Calculated properties

formula & symmetry & system & theory & remark & substitution energy E$_{sub}$ [eV] \\
\hline
triclinic CaGe$_2$O$_5$ & P-1, No. 2 & point defect W$_\text{Ca}$, 1 of 4 replaced & PBEsol & - & 8.5 \\
hexagonal GST147 & - & point defect Al$_\text{Sb}$ (site 2 of 2), 1 of 16 replaced & MACE-MPA-0 (machine-learned potential) & doubtful: it includes the strain energy of another functional's geometry & -0.4 \\
In2SnGeTe4 & P2/m & Si substituting for Ge, 1 in 4 & SCAN+rVV10 & doubtful: it includes the strain energy of another functional's geometry & 0.8 \\
In₂GaAlAs₄ & No. 6 & Te-on-As substitution (TeAs) (next to 1 Ga and 3 In), 1 out of 16 & LDA & doubtful: it includes the strain energy of another functional's geometry & 0.7 \\
IrInO4 & P21/c & Cl substituting for O (next to 2 In and 1 Ir), 1 in 16 & MACE-MPA-0 (machine-learned potential) & - & 1.9 \\
tetragonal ScLaP & I4/mmm, No. 139 & point defect Mg$_\text{Sc}$, 1 of 10 replaced & HSE06 & - & 0.1 \\
Ga2BAs2Sb & Cm & Zn substituting for B, 1 in 5 & MS2 & doubtful: it includes the strain energy of another functional's geometry & 0.0 \\
triclinic Au$_{11}$PtSr & P-1, No. 2 & point defect Pd$_\text{Au}$ (next to 11 Au, 1 Pt and 1 Sr), 1 of 22 replaced & PBEsol & - & 0.0 \\
hexagonal Pt$_2$B & P6$_3$/mmc, No. 194 & point defect Ga$_\text{Pt}$, 1 of 16 replaced & PBEsol & - & -0.3 \\
monoclinic Cd$_2$Cu$_2$Ba$_2$S$_5$ & C2/m, No. 12 & point defect Ni$_\text{Cu}$, 1 of 6 replaced & PBEsol & - & 0.6 \\
monoclinic ScAs$_3$S$_6$ & P2$_1$/m, No. 11 & point defect Sn$_\text{As}$ (site 1 of 3), 1 of 12 replaced & r2SCAN+D3(BJ) & doubtful: the cells may differ in a second way, such as a distortion that only some of them made, so their differences needn't come from the stated change & -0.4 \\
hexagonal Zr$_2$Se & P6$_3$/mmc, No. 194 & point defect Te$_\text{Se}$, 1 of 8 replaced & PBEsol & - & 1.3 \\